Simulation summary

WSeTe, atomically thin sheet, under an in-plane biaxial strain of +2.4%; DFT (LDA) (remark: without LO-TO splitting); highest optical phonon frequency at Γ 281 cm^-1
Sn2Pb2MnMo (space group C222, No. 21); DFT-PBE; highest spin magnetic moment among all atomic sites 3.230 μB